Q: What does mBEEF give for In4AlP4Sb [R3m] (remark: doubtful: the cell isn't fully relaxed)?
A: The formation enthalpy is -0.30 eV atom⁻¹.

Task: estimate the PBEsol result for Rb4NaAgLi2Te4 [I-42m, no. 121].
Answer: formation enthalpy -0.91 eV atom⁻¹

Task: estimate the vdW-DF-cx result for La4BiSe2S [Fmmm, no. 69] (remark: doubtful: it includes the strain energy of another functional's geometry).
Answer: formation enthalpy -1.83 eV atom⁻¹

Q: What does PBEsol give for MgHgTe2 [C2/c, no. 15]?
A: The formation enthalpy is -0.42 eV atom⁻¹.